{"compound": "orthorhombic ZnN6O14", "space_group": "No. 43", "method": "r²SCAN+rVV10", "conduction-band effective mass [m0]": 49.00}
{"compound": "orthorhombic VSrO3Cl", "space_group": "No. 62", "method": "r²SCAN", "conduction-band effective mass [m0]": 3.60}
{"compound": "rhombohedral SrCsF3", "space_group": "No. 167", "method": "r²SCAN", "conduction-band effective mass [m0]": 0.47}
{"compound": "monoclinic Ag2Sr2F7", "space_group": "No. 12", "method": "r²SCAN", "conduction-band effective mass [m0]": 49.00}
{"compound": "Y2HgS4", "space_group": "Fd-3m", "method": "r²SCAN+rVV10", "conduction-band effective mass [m0]": 0.16}
{"compound": "triclinic AuLiI6", "space_group": "No. 2", "method": "r²SCAN+rVV10", "conduction-band effective mass [m0]": 1.20}
{"compound": "triclinic C5H13N3O3", "space_group": "No. 2", "method": "r²SCAN+rVV10", "conduction-band effective mass [m0]": 25.00}
{"compound": "orthorhombic InCuSrS3", "space_group": "No. 63", "method": "r²SCAN", "conduction-band effective mass [m0]": 0.29}
{"compound": "tetragonal GaBiCs2Br6", "space_group": "No. 87", "method": "r²SCAN+rVV10", "conduction-band effective mass [m0]": 0.22}
{"compound": "Li2MgHfS4", "space_group": "I-4m2", "method": "r²SCAN", "conduction-band effective mass [m0]": 0.38}
{"compound": "monoclinic ZrTlS2Cl", "space_group": "No. 11", "method": "r²SCAN+rVV10", "conduction-band effective mass [m0]": 1.10}
{"compound": "K7(O2)6Cl", "space_group": "R-3", "method": "r²SCAN", "conduction-band effective mass [m0]": 14.00}
{"compound": "orthorhombic MnNaBrCl2", "space_group": "No. 63", "method": "r²SCAN+U", "conduction-band effective mass [m0]": 2.00}
{"compound": "Rb3NpSb2Te6", "space_group": "C2/m", "method": "r²SCAN+rVV10", "conduction-band effective mass [m0]": 0.64}
{"compound": "monoclinic KPuO5P", "space_group": "No. 15", "method": "r²SCAN", "conduction-band effective mass [m0]": 4.20}
{"compound": "hexagonal Nb4CaO11", "space_group": "No. 182", "method": "r²SCAN", "conduction-band effective mass [m0]": 2.90}
{"compound": "tetragonal MgCa3O4", "space_group": "No. 123", "method": "r²SCAN", "conduction-band effective mass [m0]": 0.67}
{"compound": "cubic NbInEuBaO6", "space_group": "No. 216", "method": "r²SCAN", "conduction-band effective mass [m0]": 2.90}
{"compound": "AgInSeS", "space_group": "I212121", "method": "r²SCAN+rVV10", "conduction-band effective mass [m0]": 0.11}
{"compound": "monoclinic NiN2H6Br2", "space_group": "No. 12", "method": "r²SCAN+U+rVV10", "conduction-band effective mass [m0]": 3.70}
{"compound": "triclinic LiSiH6I", "space_group": "No. 1", "method": "r²SCAN+rVV10", "conduction-band effective mass [m0]": 0.57}
{"compound": "monoclinic FeCo5O12", "space_group": "No. 12", "method": "r²SCAN+U+rVV10", "conduction-band effective mass [m0]": 2.60}
{"compound": "C32H28N2S4", "space_group": "P-1", "method": "r²SCAN+rVV10", "conduction-band effective mass [m0]": 12.00}
{"compound": "C8H3BrS3", "space_group": "P21/c", "method": "r²SCAN+rVV10", "conduction-band effective mass [m0]": 3.40}
{"compound": "monoclinic NH5AlBP2O9", "space_group": "No. 14", "method": "r²SCAN", "conduction-band effective mass [m0]": 0.59}
{"compound": "monoclinic Ti2CaF10", "space_group": "No. 5", "method": "r²SCAN", "conduction-band effective mass [m0]": 14.00}
{"compound": "tetragonal Gd2O2ICl", "space_group": "No. 99", "method": "r²SCAN+rVV10", "conduction-band effective mass [m0]": 5.00}
{"compound": "trigonal MoAgLiCl6", "space_group": "No. 163", "method": "r²SCAN+U", "conduction-band effective mass [m0]": 3.10}
{"compound": "monoclinic Ir3Nb2MgSb3", "space_group": "No. 9", "method": "r²SCAN", "conduction-band effective mass [m0]": 0.61}
{"compound": "monoclinic Np2CeLi3S6", "space_group": "No. 12", "method": "r²SCAN", "conduction-band effective mass [m0]": 0.43}
{"compound": "monoclinic BaLi2GeTe3S", "space_group": "No. 8", "method": "r²SCAN+rVV10", "conduction-band effective mass [m0]": 0.36}
{"compound": "K2Mg3F8", "space_group": "C2/m", "method": "r²SCAN", "conduction-band effective mass [m0]": 0.60}